{"formula": "Cu2MgCe", "sg": "P6_3/mmc", "xc": "r²SCAN", "minimum Mg–Cu interatomic distance [Å]": 2.76, "minimum Ce–Cu interatomic distance [Å]": 2.86}
{"formula": "C4H6N7NaO2", "sg": "P21/c", "xc": "r²SCAN+rVV10", "C11 [GPa]": 62.7, "C12 [GPa]": 10.6, "C13 [GPa]": 12.4, "C22 [GPa]": 25.2, "C23 [GPa]": 18.2, "C33 [GPa]": 51.2}
{"formula": "UNiKS4", "sg": "P2_1/m", "xc": "HSE", "calculated band-gap energy [eV]": 0.00}
{"formula": "La2H3P3O9", "sg": "Pnma", "xc": "r²SCAN", "modulus of elasticity in shear [GPa]": 27.6, "Young's modulus [GPa]": 72.9, "negative ratio of transverse to axial strain": 0.32, "crystal density [g/cm³]": 4.00, "bulk modulus (K) [GPa]": 65.8, "universal anisotropy factor A_U": 1.5}